Computed values

Q: What does DD-PBE0 on HSE06 geometries give for a Co-on-In substitution in bixbyite In2O3 (charge +1, spin 1/2, on the In site with 6 O at a mean 2.18 Å, about S6 symmetry, nucleus: Co with 6 O at 1.94 Å, part of the defect and with the most spin) (remark: transition-metal guests' couplings missed their lab check; the orbital term is left out, and may be large)?
A: The ⁵⁹Co isotropic hyperfine parameter a is -88.1 MHz and the axial hyperfine interaction constant b for Co-59 (A∥ = a + 2b) is 127 MHz.

Task: estimate the DD-PBE0 on HSE06 geometries result for interstitial Co in monoclinic HfO2 (space group P21/c) (charge +3, spin 1, about Ci symmetry, nucleus: Co with 4 O at 1.82 to 1.84 Å and 2 Hf at 2.59 Å, part of the defect and with the most spin) (remark: transition-metal guests' couplings missed their lab check; the orbital term is left out, and may be large).
Answer: ⁵⁹Co isotropic hyperfine parameter a 78.2 MHz and axial hyperfine interaction constant b for Co-59 (A∥ = a + 2b) -31.3 MHz

Q: What does hybrid DFT (HSE06) give for a substitutional Ge atom paired with Co in an interstitial position in Si (charge +1, spin 1, about C2v symmetry, nucleus: Co with 9 Si at 2.42 to 2.75 Å and 1 Ge at 2.77 Å, part of the defect and with the most spin) (remark: transition-metal guests' couplings missed their lab check; the orbital term is left out, and may be large)?
A: The ⁵⁹Co isotropic hyperfine parameter a is -123 MHz and the axial hyperfine interaction constant b for Co-59 (A∥ = a + 2b) is 0.80 MHz.